DFT results

Crystal, Method, Shortest distance to an Ru atom at the transition state of the lowest-barrier hop [Å], Elevation above the unadsorbed surface's outermost atom at the activated state of the easiest hop [Å], Bader charge at the saddle point of the lowest-barrier hop [e], Adatom spin moment magnitude (Hirshfeld) at the lowest-barrier hopping saddle point [Bohr magnetons]
individual Ir adatom on Ru(0001) at +3% (tensile) in-plane biaxial strain, r²SCAN+rVV10, 2.34, 1.69, -0.38, 0.91